First-principles data

| crystal | symmetry | case | method | remark | formation energy [eV] |
|---|---|---|---|---|---|
| CuAl2S4 | - | neutral S vacancy (next to 3 Cu) in a sheet, 28-atom cell, from the pure elements | GGA-PBEsol | - | 0.25 |
| Nb2CN | P-3m1 | neutral C-on-N antisite, 36-atom cell, from the pure elements | PET-OMAD-S (machine-learned potential) | - | 1.66 |
| sodium platinum boride (NaPt₃B) | P6/mmm | neutral missing Na atom (14-fold site), 30-atom simulation cell, with respect to the elemental phases | GGA-PBEsol | - | 1.62 |
| Ga₄PAs₃ | Pmm2 | neutral As on the P site, 32-atom simulation cell, with respect to the elemental phases | PET-OMat-S (machine-learned potential) | - | 0.15 |
| Mo6GaAl | Pm-3 | neutral Al vacancy, 32-atom cell, from the pure elements | PET-OMAD-S (machine-learned potential) | - | 4.00 |
| titanium niobium silicide (TiNbSi₄) | Amm2 | neutral missing Si atom (site 2 of 4), 30-atom simulation cell, with respect to the elemental phases | GGA-PBE | - | -0.19 |
| silver copper iodide (AgCuI₂) | P3m1 | neutral missing I atom (next to 1 Ag and 3 Cu), 36-atom simulation cell, with respect to the elemental phases | r²SCAN+rVV10 | - | 3.94 |
| GeSiO4 | Cmmm | neutral Ge vacancy, under +2% of biaxial strain in the (001) plane ({001} on the underlying tetragonal axes), 24-atom cell, from the pure elements | PBEsol+D3 | doubtful: it includes the strain energy of another functional's geometry | 10.31 |
| rock-salt YN | - | neutral missing N atom, in the yttrium-rich limit, using a cell of 32 atoms | AM05 | doubtful: it includes the strain energy of another functional's geometry | -0.29 |
| lithium zinc chloride (Li₆ZnCl₈) | Fm3̄m | neutral interstitial F atom, 30-atom simulation cell, with respect to the elemental phases | PBEsol+D3 | doubtful: it includes the strain energy of another functional's geometry | -0.38 |
| Mg4ZnO5 | C2/m | neutral O vacancy (next to 4 Mg and 2 Zn), 30-atom cell, from the pure elements | GGA-PBEsol | - | 5.58 |
| calcite-type MgCO₃ | - | neutral missing O atom, 30-atom simulation cell, with respect to the elemental phases | MACE-MPA-0 (machine-learned potential) | - | 5.86 |
| Mg14AgSb | P-6m2 | neutral Sb-on-Mg antisite (next to 2 Ag and 10 Mg), 32-atom cell, from the pure elements | GGA-PBEsol | - | -0.44 |
| open-framework Si (Si24) | - | neutral Si vacancy (site 1 of 3), 36-atom simulation cell, with respect to the elemental phases | Stillinger-Weber (force field) | - | 3.29 |
| RuSbAs | Pmn2₁ | neutral Sb on the As site, -1% biaxial strain in the (010) plane of the ordered structure, 24-atom supercell, referenced to the pure elements | r²SCAN | doubtful: it includes the strain energy of another functional's geometry | 0.40 |
| SrHfMoO6 | F-43m | neutral Li interstitial, 36-atom cell, from the pure elements | GGA-PBE | doubtful | -2.47 |